DFT results

When substitutional Co on the Pt site in tetragonal Pt2Si (substituted fraction x = 1/16) is calculated with r2SCAN+rVV10 (remark: doubtful: the cell's symmetry or starting geometry may have kept it from a lower structure), the substitution energy is 0.88 eV. We ran DFT-PBEsol on Li2TlAsS4 (I-42m, #121) and found that its formation energy is -0.65 eV per atom. We ran DFT-PBEsol on substitutional Ag on the Cu site (next to 8 Cu) in β1-Cu3Al (substituted fraction x = 1/24) and found that its density of states within about 0.4 eV of the Fermi level is 0.274 states/eV per atom. We ran r2SCAN+SOC on a neutral As vacancy defect (4-fold site) in La2Rh4AuAs3 (P-4m2, #115) (30-site supercell) and found that its density of states within about 0.4 eV of the Fermi level is 0.617 states/eV per atom.